First-principles data

Compound  System  Method  Remark  Result
O/Cu(111) with 13.7 O atoms nm⁻² adsorbed on the originally clean surface  0.66 nm² supercell  r2SCAN+rVV10  a rebuilt layer, which a real surface needn't reach  mean q_Bader of added O (bound to 4 Cu, at least one of them > 0.6 Å above the O) -1.12 e; average distance between added O and its bonded Cu neighbors (4 in all, at least one more than 0.6 Å above it) 1.911 Å
bare W(110)  Cl atom (in Cl4Ta; bonded to Ta) of reacted TaCl5 (split into Cl4Ta (on W) and Cl (on W)), coverage 0.88 per nm²  PBEsol ΔSCF on r2SCAN+rVV10 geometries  not checked against measurements; other products may be lower  Cl 2p3/2 binding energy plus the adsorbate-free surface's work function, minus the mean 2p3/2 binding energy of the inequivalent Cl atoms bonded to Ta in gaseous TaCl5 -2.56 eV
cleavage of the S(O)H–O bond in gas-phase HSO2  -  r2SCAN-D4//ωB97X-D3(BJ)  not checked against measurements  bond dissociation energy at 0 K 4.02 eV
reaction H2* → 2 H* on Mo(110) precovered with 1.1 PhEt per nm²  1.75 nm² cell, PhEt: ethylbenzene  rev-vdW-DF2  this method missed its lab check on clean surfaces' barriers; the clean surface's cell may differ in width  change in transition-state energy from the clean surface, with both energies relative to the gas 0.00 eV